DFT results

DFT (LDA) run on SnSSe/GaSe (top/bottom) heterobilayer, AbbA BcA, SnSSe layer sequence S-Sn-Se from below, sites lettered from the bottom, anions in capitals, strained to a common lattice (remark: not checked against measurements) finished: vdW gap d_vdW (atomic plane to atomic plane) = 2.894 angstrom, electrostatic potential step Δφ across the slab (vacuum above minus below) = 98.3 mV, interlayer shear frequency ωS in the rigid-layer model = 17.9 cm^-1, rigid-layer LBM frequency = 29.2 cm^-1
harmonic transition-state theory on RPBE//rev-vdW-DF2 run on surface reaction SiH3N(CH3)2* → SiH2N(CH3)2* + H* on the silicon-terminated (111) face of C54-phase TiSi2 at an initial C6H6 coverage of 1.7 per nm², 1.82 nm² cell (remark: may be too fast, as any rise to the separated fragments isn't counted) finished: log10 kf(200 °C) in s⁻¹ = 12.7, log10 kf(300 °C) in s⁻¹ = 12.8, log10 kf(400 °C) in s⁻¹ = 12.8
DFT (LDA) run on baddeleyite-type (P21/c) HfO2 with Sr substituting 3.12% of the cations, dopant-compensating vacancies on 1.56% of the O sites and additional uncompensated vacancies on 1.56% of the O sites, stress-free, one quasi-random Hf31SrO62 cell (remark: not checked against measurements) finished: relative energy (polar Pca2_1 phase = 0) = -31.1 meV per formula unit
DD-r²SCAN run on HZO (space group Pc, No. 7), vacancy–silicon complex (V_O–Si_Hf), on the O site with 2 Hf + 1 Zr neighbours at a mean 2.11 Å, net spin 1 μB at charge +1 and 0 μB at charge 0, in a metastable form at charge +1 (remark: it has rearranged away from the named sites; one charge is never the lowest (negative U); the host also self-traps holes; such values missed their lab check) finished: vertical emission energy for radiative capture of a hole by the defect in charge state 0 = 1.75 eV, vertical excitation energy from the VBM to the defect level, initial charge state +1 = 4.73 eV